Computed values

SevenNet-0 (machine-learned potential) predicts that MgSiO3 [C2/m] (+0.75% uniaxial strain parallel to [010]) has a lowest optical phonon at the zone centre (negative if imaginary) of 137.6 cm⁻¹.
r2SCAN meta-GGA gives delta1-MoN (+0.8% equibiaxial strain in (0001)) a lowest optical phonon at the zone centre (negative if imaginary) of 485.2 cm⁻¹.
PBE+D3(BJ) predicts that Mo2SSe3 [P3m1] has a lowest optical phonon at the zone centre (negative if imaginary) of 31.08 cm⁻¹.
GGA-PBEsol gives C15 HfZn2 [Fd-3m] a lowest optical phonon at the zone centre (negative if imaginary) of 99.04 cm⁻¹.
GGA-PBE gives CdZnTe2 [P-4m2] (-2% equibiaxial strain in (001)) a lowest optical phonon at the zone centre (negative if imaginary) of 43.70 cm⁻¹.
GGA-PBEsol predicts that ScInAlN3 [P3m1] (-1% biaxial strain in the (0001) plane) has a lowest optical phonon at the zone centre (negative if imaginary) of 133.5 cm⁻¹, a mean electronic relative permittivity of 8.171, a long-wavelength refractive index (mean over directions) of 2.859 and a birefringence (extraordinary less ordinary index) of 0.012.
MACE-MPA-0 (machine-learned potential) predicts that CrNbCN [P4/mmm] (remark: not the ground state) has a lowest optical phonon at the zone centre (negative if imaginary) of -133.0 cm⁻¹.
MACE-MPA-0 (machine-learned potential) gives Sr2HfZrO6 [C2/m] a lowest optical phonon at the zone centre (negative if imaginary) of 72.99 cm⁻¹.